First-principles data

| formula | space group | system | method | remark | result | measured |
|---|---|---|---|---|---|---|
| 4H-silicon carbide | P63mc | chromium dopant on a silicon site, substitutional site 2b, coordination number 4 with C ligands, mean bond length at the site 1.89 Å | HSE | less sure for a partly filled d or f shell; the host's gap may be too narrow; this method missed its lab check | acceptor level (0/-) above E_v 2.37 eV; acceptor level (0/-) below E_c 0.77 eV | SiC (4H, P63mc): defect level below the conduction band = 0.18 eV (for Cr, acceptor), defect level below the conduction band = 0.74 eV (for Cr, acceptor, deep Cr3 level, DLTS) |
| ferroelectric orthorhombic hafnium oxide | - | iridium dopant on a hafnium site | HSE | - | nearest-neighbour Ir–O distance, charge state 0 1.97 Å; displacement of Ir from the lattice site in charge state 0 0.27 Å; nearest-neighbour Ir–O distance, charge state -1 2.03 Å; displacement of Ir from the lattice site in charge state -1 0.38 Å; nearest-neighbour Ir–O distance, charge state -3 1.99 Å; displacement of Ir from the lattice site in charge state -3 1.01 Å | - |
| indium gallium oxide (amorphous, 2 In per 1 Ga) | - | O atom (bonded to 3 In and 1 Ga; 3.76 Å from the defect) at an O vacancy (charge 0; the missing O was bonded to 4 In; nearest metals In at 1.9 Å, In at 2.1 Å, In at 2.2 Å, In at 2.6 Å and In at 3.6 Å) | HSE06 on r2SCAN geometries | such values missed their lab check; a learned potential made the glass; it may ionize in a larger cell | C_Q(¹⁷O) -2.17 MHz | - |
| HfSiO4 with an amorphous structure | - | reaction Si-O + H2 → Si-H + H-O of one molecule with one Si-O bond, lowest-lying among such bonds considered | rev-vdW-DF2 on r2SCAN+rVV10 geometries | the same calculation in r2SCAN+rVV10 missed its lab check on reaction energies; a learned potential made the glass; the search is unsure in glasses with a metal; the attacked bond doesn't fully break | ΔE_rxn (vs. free molecule + empty glass, negative = favourable) 0.26 eV | - |
| an O dangling bond (backed by one Si) near the interface of SiO2 on Si0.5Ge0.5(001) strained to Si | - | 5.5 Å into the amorphous SiO2 from interface 1, Fermi level at the VBM of Si0.5Ge0.5, against H2 molecules | r²SCAN | one site in one model; not checked against measurements | formation energy of the charge state -1 defect from the hydrogen-passivated site 2.14 eV | - |
| Ru (ruthenium) | P63/mmc | free-standing 0.99 nm diameter [0001] nanowire, 24 atoms per period | RPBE on rescaled r2SCAN geometries | not checked against measurements | per-atom excess energy E_exc vs. bulk (0 K) 1.072 eV per atom; (E − E_bulk)/A at 0 K (A the nominal surface area) 3.06 J/m^2 | - |
| alpha-titanium | - | substitutional tungsten impurity | GGA-PBEsol | this method missed its lab check | lowest principal value of the force dipole tensor (positive when it dilates the crystal) -4.5 eV; intermediate principal elastic dipole component (sign convention: positive = expansive) -1.0 eV; largest eigenvalue of the defect force-dipole tensor (positive when the defect expands the lattice) 1.5 eV | - |
| 1L-NbOBr2 in the NbOI2-type phase | - | at +4% strain along the halogen-bridged axis with the other axis held, relaxed from a polar start | r²SCAN | the same calculation in r2SCAN+rVV10 missed its lab check | polar displacement of the metals along the metal-oxygen chain axis 0.126 Å | - |
| amorphous In-Ga-Zn oxide (In:Ga:Zn = 10:1:1) | - | O atom (bonded to 2 In and 2 Zn; 2.37 Å from the defect) at an O vacancy holding one H (charge -1; as H on metal; the missing O was bonded to 4 In; nearest metals In at 2.2 Å, In at 2.4 Å, In at 2.5 Å, In at 2.6 Å and In at 2.6 Å) | LAK on r2SCAN geometries | such values missed their lab check; a learned potential made the glass; it may ionize in a larger cell; metals trap two of the electrons, and in HSE06 such forms are almost never as stable as charge +1 | C_Q(¹⁷O) 2.30 MHz | - |
| amorphous SiO2 with a surface OH density of 4.1 nm⁻² | - | band of the bend of OH bonded to Si (mixed with the Si-O stretch of OH bonded to Si; one mode per cell) at the reacting site before the step O-H* + (O)2HfCl2* → (O)3HfCl* + HCl (earlier: HfCl4 binds at O-H and loses Cl as HCl, then the grafted group loses Cl as HCl to another O-H), 1.5 nm² per periodic cell | r2SCAN+rVV10 | not checked against measurements; one small patch, and a learned potential made the glass | IR band intensity per simulation cell (electric field along the surface normal) 22 km/mol | - |
| interstitial H near the interface of pseudomorphic Si0.75Ge0.25 on Si(001) | - | 1.3 Å into the Si from interface 1, bonded to 2 Si at charge +1, bonded to 1 Si at charge -1 | HSE | one site in one model | net spin magnetic moment in charge state -1 0.00 Bohr magnetons; H–Si bond length, the shortest bond of the H atom, in charge state -1 1.708 Å; intrinsic atomic orbital (IAO) partial charge of H in charge state -1 -0.24 e | - |
| model 3 of a 4H-SiC slab with SiO2-covered polar surfaces | - | model's 23 Si atoms bonded to four O in the amorphous SiO2 in a stack | PBEsol on HSE06 geometries | atoms' shifts narrowly missed their lab check; one small model of the interface; the frozen core made Si's shifts 12% too large in test molecules; includes this model's interface dipole | mean initial-state Si 2p binding-energy shift (relative to the mean line inside the 4H-SiC) 1.03 eV; lowest initial-state Si 2p binding-energy shift (relative to the mean line inside the 4H-SiC) 0.76 eV; highest initial-state Si 2p binding-energy shift (relative to the mean line inside the 4H-SiC) 1.29 eV | - |
| glassy Ga2O3 | - | Ga atom (bonded to 5 O; 3.85 Å from the defect) at an O vacancy (charge 0; the missing O was bonded to 3 Ga; nearest metals Ga at 1.7 Å, Ga at 1.9 Å, Ga at 3.1 Å, Ga at 3.2 Å and Ga at 3.7 Å) | LAK on r2SCAN geometries | such values missed their lab check; a learned potential made the glass; includes a lasting rearrangement of the glass | C_Q (e²qQ/h) of ⁷¹Ga 9.2 MHz | - |
| w-GaN with 4.17% P on the anion sublattice | - | single-domain configuration, supercell of Ga48P2N46, σ_ij = 0 for all components | GGA-PBEsol | the same calculation in r2SCAN+rVV10 missed its lab check | piezoelectric charge coefficient (d33) 2.6 pm/V; piezoelectric charge coefficient (d31) -1.4 pm/V; piezoelectric charge coefficient (d15) -3.0 pm/V; substrate-clamped piezoelectric response d33,f along c 1.97 pm/V | - |
| reaction cyclo[C(CH2CH3)(Si)CHCHCHCH]* → (EtCp)* + Si* on Ni/Si-terminated NiSi(111) | - | - | r2SCAN+rVV10//rev-vdW-DF2 | the same calculation in rev-vdW-DF2 missed its lab check | forward activation barrier from the adsorbed reactant 0.40 eV | - |
| β-Si3N4 | P63/m | As on N's site, on the N site with 3 Si neighbours at a mean 1.73 Å, net spin 1 μB at charge +1 and 0 μB at charge 0, in a metastable form at charge 0 | DD-r2SCAN | one charge is never the lowest (negative U); such values missed their lab check | 0 K emission peak width (FWHM) for capture of a CBM electron by the +1 charge state 0.63 eV; emission FWHM at 0 K for hole capture in charge state 0 0.59 eV | - |
| indium gallium oxide (amorphous, 1 In per 5 Ga) | - | In atom (with a share of the trapped electrons; neighbours O at 2.18, 2.18, 2.45 and 2.53 Å; nearest metal Ga at 2.67 Å; 3.57 Å from the defect) at interstitial H (charge -1; as a hydroxyl; nearest metals Ga at 2.5 Å, Ga at 2.5 Å, Ga at 2.7 Å, Ga at 3.0 Å and Ga at 3.1 Å) | HSE06 on r2SCAN geometries | such values missed their lab check, which had only other elements; a learned potential made the glass; metals trap two of the electrons, and in HSE06 such forms are almost never as stable as charge +1; includes a lasting rearrangement of the glass; the sign means little, as η is near 1 | ¹¹⁵In nuclear quadrupole coupling constant (C_Q) -324 MHz; electric-field-gradient (EFG) asymmetry η 0.91 | - |
| B-doped rocksalt AlN with 20.8% of the cation sites substituted | - | no applied stress, one SQS realization with cell contents Al38B10N48 | HSE06 on r2SCAN+rVV10 geometries | the same calculation in r2SCAN+rVV10 missed its lab check | relative energy with respect to the wurtzite phase 455.5 meV per formula unit | - |
| dissociation AlH2(acac)* → AlH2* + acac* on the Al/Co-terminated CoAl(110) surface | - | acac: acetylacetonate | harmonic transition-state theory on rev-vdW-DF2 | this method missed its lab check on barriers; a much lower path may exist | log10 of the forward rate constant in s⁻¹ at 200 °C -7.7; log10 of the forward rate constant in s⁻¹ at 300 °C -4.5; log10 of the forward rate constant in s⁻¹ at 400 °C -2.1; 300 °C reverse rate constant per site at unit coverages, log10(k/s⁻¹) 5.8; log₁₀ of the surface reaction probability per collision from the gas phase at 300 °C 0.0 | - |
| cubic yttrium oxide | - | vacant oxygen site, N↑ − N↓ equivalent to 1 μB at q = +1 and 0 μB at q = 0 | HISS | such values missed their lab check | classical (Franck-Condon) emission energy for radiative electron capture at charge +1 0.80 eV; vertical excitation energy from the defect level to the CBM, initial charge state 0 2.43 eV | - |
| Ta(CH3O)3(NH2)* → Ta(CH3O)3* + NH2* on TaN(10-11) (ε phase, N-term.) | - | - | rev-vdW-DF2 | - | length of the breaking Ta-N bond in the transition state 3.14 Å; magnitude of the imaginary frequency at the transition state in the rigid-slab approximation 92 cm^-1; net Bader charge of the adsorbate at the transition state -0.21 e; ZPE correction to the forward barrier -0.09 eV | - |
| the reaction MoH2Cp2* → MoHCp2* + H* on Mo(110) precovered with 11.4 H per nm² | - | 1.75 nm² cell | optB88-vdW//rev-vdW-DF2 | the same calculation in rev-vdW-DF2 missed its lab check on clean surfaces' barriers; the clean surface's value is doubtful | E_TS(covered) − E_TS(clean), both relative to the gas phase 1.20 eV | - |
| C96H54 model of a-C:H at 36 at% H | - | reaction C=C + H2O → C(OH)-CH of one molecule with one C=C bond, at one 1.34 Å bond picked as typical, with the attacked C bonded to 1 H and 2 C, and the double bond's other C to 3 C at angles of 117° and 126° to the bond | PBE0-D3(BJ) on r2SCAN+rVV10 geometries | the glass is a bond-switching model | computed zone-centre energy gap of the cell prior to the molecule's arrival 3.67 eV; computed Γ-point band gap of the supercell in the pre-reaction complex 3.81 eV; computed Γ-point band gap of the cell at the transition state 3.28 eV; computed band gap E_g of the simulation cell (Γ point, product) 3.71 eV | - |
| gaseous AlMe2(iPr) | - | name: isopropyldimethylaluminium | r2SCAN-D4//ωB97X-D3(BJ) | - | ionization energy (adiabatic) 7.63 eV | - |